Simulation summary

Crystal, Space group, System, Functional, Remark, Result, measured
ordered Cd0.5Mg0.5BrI, Pmm2, strained +3.6% in shear between [010] and [001], LDA, -, calculated smallest direct gap 2.126 eV, -
HfSnSi2O8, Immm, -, LDA (VWN), -, calculated smallest direct gap 2.203 eV, -
ordered Sn0.2Si0.8C, R3m, biaxially strained by +1.5% in the (10-10) plane, PBE+D3(BJ), -, mean electron effective mass 0.37 m_e, -
cubic perovskite SrZrO3, -, -, GGA-PBE, -, shear modulus (Hill average) 90.91 GPa; Young's modulus (Hill average) 227.8 GPa; elastic constant C11 313.2 GPa; elastic constant C12 73.53 GPa; elastic constant C44 75.47 GPa, "SrZrO3 (perovskite, Pnma): Young's modulus 170 GPa"
CdZnTe2, Pmm2, -, GGA-PBEsol, -, mean electron effective mass 0.06 m_e, -
NbPtSSe3, P3m1, -, PBEsol+D3(BJ)-ATM, -, formation energy -0.6 eV/atom, -
LiCr3Fe2O8 (lithium chromium iron oxide), R3m, -, r²SCAN, -, largest spin moment on one atom 4.100 μB, -
WGeSi, Fdd2, -, BLYP, -, calculated band gap 0.0 eV, -
tetragonal ZrOS, -, uniaxial strain ∥ [110]: -3%, PET-OMAD-S (machine-learned potential), -, lowest optical phonon at the zone centre (negative if imaginary) 160.6 cm⁻¹, -
CdZnO2, P3m1, -3% uniaxial strain along [0001], GGA-PBEsol, -, volume 14 Å³/atom, -
TiVCo2Si2 (titanium vanadium cobalt silicide), Pmn2_1, biaxially strained by -0.75% in the (001) plane, GGA-PBE, -, "density of states within about 0.4 eV of the Fermi level 0.802 states/eV per atom; energy relative to the unstrained cell 1.482 meV/atom; mean in-plane stress, positive in tension -2.597 GPa", -
ordered Cd0.375Hg0.375Zn0.25Se, Cmm2, biaxially strained by +0.8% in the (001) plane, GGA-PBEsol, -, "energy relative to the unstrained cell 0.447 meV/atom; mean in-plane stress, positive in tension 0.336 GPa", -
ZrMoS4 (zirconium molybdenum sulfide), P-6m2, -, PET-OMAD-S (machine-learned potential), doubtful: it includes the strain energy of another functional's geometry, formation energy -1.1 eV/atom, -
ilmenite-type ZnSnO3, -, biaxially strained by +2% in the (0001) plane, PET-OMat-S (machine-learned potential), -, "energy relative to the unstrained cell 9.203 meV/atom; mean in-plane stress, positive in tension 6.162 GPa", -
ordered Mg0.25Zn0.75O, P-4m2, uniaxial strain ∥ [110]: +3%, GGA-PBEsol, without LO-TO splitting, highest zone-center phonon frequency 583 cm-1, -
NiSi2, Fm-3m, -2.4% uniaxial strain along [001], GFN1-xTB (tight binding), -, "energy relative to the unstrained cell -0.017 meV/atom; uniaxial stress, positive in tension -0.134 GPa", -